Calculated properties

the gas-phase dissociation CoCp(CO)(CNMe)⁻ → CoCp(CNMe)⁻ + CO (CNMe: methyl isocyanide) was studied in ωB97M-V//ωB97X-D3(BJ) (remark: not checked against measurements; the double hybrid and the other functionals disagree; spin-contaminated), where its 0 K dissociation energy equals 0.80 eV.
Within ωB97M-V//ωB97X-D3(BJ), the gas-phase dissociation In(NH2)(NHtBu)2⁻ → In(NHtBu)2⁻ + NH2 (remark: not checked against measurements) is found to have a 0 K dissociation energy of 1.73 eV.
Within ωB97M-V//ωB97X-D3(BJ), the gas-phase dissociation Ti(SiMe3)(OMe)3⁺ (rearranged) → Ti(OMe)3⁺ + SiMe3 (remark: not checked against measurements) is found to have a 0 K dissociation energy of 3.53 eV.
Within ωB97M-V//ωB97X-D3(BJ), the gas-phase dissociation Te(tBu)Cl⁻ → Te(tBu)⁻ + Cl (remark: not checked against measurements) is found to have a 0 K dissociation energy of 2.45 eV.
Within ωB97M-V//ωB97X-D3(BJ), the gas-phase dissociation MnCp(CO)(CNMe)⁺ → MnCp(CNMe) + CO⁺ (CNMe: methyl isocyanide) (remark: not checked against measurements; a ground state's spin is unsure; spin-contaminated) is found to have a 0 K dissociation energy of 9.41 eV.
Within ωB97M-V//ωB97X-D3(BJ), the gas-phase dissociation BMe2(dmae)⁺ (in loosely held pieces) → BMe(dmae)⁺ + CH3 (dmae: 2-dimethylaminoethoxo) (remark: not checked against measurements) is found to have a 0 K dissociation energy of 0.14 eV.
the gas-phase dissociation RhCp(CO)(thf)⁺ → RhCp(CO)⁺ + THF (thf: tetrahydrofuran) was studied in ωB97M-V//ωB97X-D3(BJ) (remark: not checked against measurements), where its 0 K dissociation energy equals 1.79 eV.
the gas-phase dissociation ZrH(iPr)3⁻ (rearranged) → ZrH(iPr)2⁻ (rearranged) + iPr was studied in ωB97M-V//ωB97X-D3(BJ) (remark: not checked against measurements; a ground state's spin is unsure), where its 0 K dissociation energy equals 2.73 eV.